Computed values

InxAl1−xAs (x = 0.25)/AlAs1−xPx (x = 0.125) heterojunction, strained to Al0.875Ga0.125As (001) | HSE06 + spin-orbit coupling | electron barrier from the first layer into the second -0.144 eV | hole barrier from the first layer into the second 0.286 eV | calculated first layer's gap 1.811 eV | calculated second layer's gap 1.953 eV